| Compound | Space group | Case | Theory | Result |
|---|---|---|---|---|
| TlZnSbBr6 | P312 | - | vdW-DF3-opt2 | volume 33.3 Å^3/atom |
| Ge | P43212 | +1.5% biaxial strain in the (100) plane | HSE06 | calculated energy gap 0.87 eV |